Calculated properties

- C interstitial near the SiO<sub>2</sub>/Si<sub>3</sub>N<sub>4</sub> interface, 1.3 Å into the amorphous SiO2 from interface 2, bonded to 1 N + 1 O + 1 Si at charge +2, bonded to 1 O + 2 Si at charge -2: TASK (remark: one site in one model; the defect moves or rebonds away from this site; its depth differs with its charge; the same calculation in HSE06 missed its lab check) disproportionation energy U_eff for 2 D^q → D^(q+1) + D^(q−1), q = +1 -1.60 eV, disproportionation energy U_eff for 2 D^q → D^(q+1) + D^(q−1), q = 0 3.58 eV
- zinc on the aluminum site near the interface of a-Al<sub>2</sub>O<sub>3</sub> on a-InGaZn<sub>4</sub>O<sub>7</sub>, within a-Al<sub>2</sub>O<sub>3</sub>, 5.1 Å beyond interface 2, first shell of 5 O: HSE06 (remark: one site in one model; includes a wider rearrangement of the stack; involves a charge at which the stack's own anions bond to each other; not converged with the cell's size; this method missed its lab check) disproportionation energy U_eff for 2 D^q → D^(q+1) + D^(q−1), q = 0 -1.16 eV
- As_In point defect close to the HfO<sub>2</sub>/InAs(001) interface, In-terminated on the InAs side, 6.7 Å into the InAs from interface 2, the lower cation-terminated (001) face of InAs against HfO2, at a site bonded to 4 As: r²SCAN (remark: one site in one model; the same calculation in HSE06 missed its lab check) disproportionation energy U_eff for 2 D^q → D^(q+1) + D^(q−1), q = +1 0.29 eV
- interstitial H near the interface of SiO2 on the polar faces of 4H-SiC (model 3), 2.0 Å into the amorphous SiO2 from interface 2, the C face, (000-1), of 4H-SiC against SiO2, bonded to 1 C at charge +1, bonded to 1 C at charge -1: HISS (remark: one site in one model; includes a wider rearrangement of the stack; its rebonding leaves an atom further out short of a bond; the H stays a proton, with its electrons on the stack's own atoms; its depth differs with its charge; the same calculation in HSE06 missed its lab check) disproportionation energy U_eff for 2 D^q → D^(q+1) + D^(q−1), q = 0 -1.08 eV
- interstitial oxygen near the interface between amorphous HfO<sub>2</sub> and the underlying amorphous InGa<sub>3</sub>Zn<sub>2</sub>O<sub>8</sub>, 0.0 Å from interface 2 on the amorphous HfO<sub>2</sub> side, 2 O neighbours at q = +2, 2 Hf, 1 In and 1 Zn neighbours at q = -2: r²SCAN (remark: one site in one model; includes a wider rearrangement of the stack; the defect moves or rebonds away from this site; not converged with the cell's size; its depth differs with its charge; the same calculation in HSE06 missed its lab check) disproportionation energy U_eff for 2 D^q → D^(q+1) + D^(q−1), q = 0 0.91 eV
- near-interface N vacancy in Si<sub>3</sub>N<sub>4</sub>/GaN(1-100), z = 0.5 Å into GaN, with z = 0 at interface 2, site surrounded by 3 Ga and 1 Si nearest neighbours: HSE06 (remark: one site in one model; includes a wider rearrangement of the stack; not converged with the cell's size; this method missed its lab check) disproportionation energy U_eff for 2 D^q → D^(q+1) + D^(q−1), q = +1 1.39 eV
- a Ga vacancy near the interface of Al2SiO5 on GaN(0001), 6.1 Å into the GaN from interface 1, the Ga face, (0001), of GaN against Al2SiO5, at a site bonded to 4 N: HISS (remark: one site in one model; the defect moves or rebonds away from this site; a broken-symmetry spin state; the same calculation in HSE06 missed its lab check) disproportionation energy U_eff for 2 D^q → D^(q+1) + D^(q−1), q = +1 0.49 eV
- gallium vacancy near the interface of HfO<sub>2</sub> with the (0001) surface of GaN, 3.5 Å into the GaN from interface 1 (Ga-face (0001) GaN against HfO<sub>2</sub>), site bonded to 4 N: HISS (remark: one site in one model; the same calculation in HSE06 missed its lab check) disproportionation energy U_eff for 2 D^q → D^(q+1) + D^(q−1), q = -2 0.49 eV